monoclinic Al15BiCu16S16Se16 (space group C2)
functional: r²SCANh
formation energy per atom: -0.86 eV/atom

Be2Sn2As3P (space group C2), Te on As's site
functional: the study of a defect in HSE06 (with r²SCAN's lattice and size correction)
donor level below the CBM (HSE06): 0.12 eV
min(E_T − E_V, E_C − E_T) for the deepest defect level in HSE06: 0.12 eV

orthorhombic La2O4Zn (space group Pnma)
functional: r²SCAN+rVV10
average volume per atom: 17.0 Å³/atom

zinc-blende InAs (space group F-43m)
functional: r2SCAN meta-GGA
formation energy per atom: -0.39 eV/atom
experiment: formation enthalpy = -58.6 kJ/mol, or -0.304 eV/atom (298 K)

orthorhombic Al8O14Si (space group Pmc21)
functional: r2SCAN meta-GGA
bulk modulus: 124 GPa

Ge2NaO6Sc pyroxene, (110)-oriented surface
functional: r²SCAN+rVV10
depth of the conduction band minimum below the vacuum level in semilocal DFT: 3.22 eV
VBM depth below vacuum (semi-local functional): 7.63 eV

triclinic CoPb15Te24 (space group P1)
functional: r²SCAN+rVV10
formation energy per atom: -0.28 eV/atom

Cu2ZnSiTeSe3 (space group Cm)
functional: HSE06+D3
net spin moment: 0.00 μ_B/atom

rhombohedral barium manganate(V) (space group R-3m), (0001)-oriented surface
functional: r²SCAN+U
E_ad of H2O on a metal(loid) cation: -0.86 eV
E_ad of NH3 on a metal(loid) cation: -0.57 eV
E_ads(H2O) − E_ads(NH3) on a metal or metalloid ion: -0.29 eV

benitoite-type BaO9Si3Ti
functional: DD-r²SCANH with spin-orbit coupling
computed energy gap: 6.84 eV

monoclinic Cu2Se3SnTeZn (space group Cm)
functional: HSE06+D3
computed energy gap: 0.69 eV

tetragonal CuHgInTe3 (space group I-42d)
functional: r²SCAN+rVV10
net spin moment: 0.00 μ_B/atom

cubic Al2Hf6N (space group Fm-3m), Ru in dilute solid solution
functional: r2SCAN meta-GGA
enthalpy of dissolution per Ru atom: -0.46 eV
Ru solution enthalpy at saturation: 1.26 eV
Ru-induced volume change per dopant atom: -3.1 Å³

tetragonal Ag8Al4Sr (space group I4/mmm), (100)-oriented surface
functional: the study of adsorption in HSE06 (starting from r²SCAN's structures)
ΔE_ads(COOH) at the HSE06 level: -1.30 eV
COOH adsorption energy minus HCOO adsorption energy with the HSE06 hybrid functional: 1.176 eV
ΔE_ads(HCOO) at the HSE06 level: -2.48 eV

Hf2B3 (space group Cmcm), interstitial Mg
functional: r2SCAN meta-GGA
ΔM_tot of the cell on adding one Mg atom: 0.00 μ_B

rhombohedral C3Mo2Zr2 (space group R-3m)
functional: r2SCAN meta-GGA
net spin moment: 0.00 μ_B/atom

monoclinic Ge3ScTe6 (space group P21/m)
functional: r²SCAN+rVV10
area-normalized exfoliation energy: 24.77 meV Å⁻²

Zr4InC3 (space group P63/mmc)
functional: r2SCAN meta-GGA
γ (most stable face and termination, C-rich limit): 0.84 J/m^2
work function of the most stable termination of the lowest-energy surface in the C-rich limit: 4.28 eV

LiVO3 (space group R-3)
functional: r2SCAN meta-GGA
average volume per atom: 9.7 Å³/atom

trigonal BaCo2O8P2 (space group P-3)
functional: r²SCAN+U
elastic shear modulus: 21 GPa
elastic modulus: 58 GPa

orthorhombic Ba2FO3Sc (space group Immm)
functional: HSE06 hybrid DFT
computed minimum direct band gap: 4.67 eV

monoclinic La24O60ThTi11 (space group Pm)
functional: r2SCAN meta-GGA
net spin moment: 0.00 μ_B/atom

rhombohedral AlCdSbTe (space group R3m)
functional: HSE06 hybrid DFT
computed minimum direct band gap: 1.75 eV

FePt8 (space group I4/mmm), (110) surface
functional: r2SCAN meta-GGA
WF: 5.50 eV

KSnO2 (space group P-1)
functional: HSE06 hybrid DFT
computed energy gap: 3.62 eV

monoclinic GaS3Te2Y6 (space group C2/m), (11-1)-oriented surface
functional: r²SCAN+rVV10
surface energy γ: 1.01 J/m^2

orthorhombic AsSi4Te5 (space group Immm)
functional: r²SCAN+rVV10
formation energy per atom: 0.23 eV/atom

hexagonal titanium monosulfide (space group P-6m2), face: (1 1 2)
functional: r2SCAN meta-GGA
minimum surface energy among terminations of the (112) plane: 1.42 J/m^2
work function Φ of the (112) surface (lowest-energy termination): 4.15 eV

monoclinic Fe7Hf2 (space group C2/m)
functional: r2SCAN meta-GGA
mean E_vac for a set of vacancies: 2.63 eV

orthorhombic Ga4Sr3 (space group Immm)
functional: r2SCAN meta-GGA
elastic shear modulus: 24 GPa
elastic modulus: 59 GPa

Cu2HgGeSe2S2 (space group C2)
functional: r²SCAN+rVV10
elastic shear modulus: 26 GPa
elastic modulus: 69 GPa

monoclinic C2F3LiN4Pr2 (space group C2/c)
functional: the study of doping limits (r²SCAN+rVV10, against HSE06's band edges)
n-type doping limit below the conduction band minimum: 1.08 eV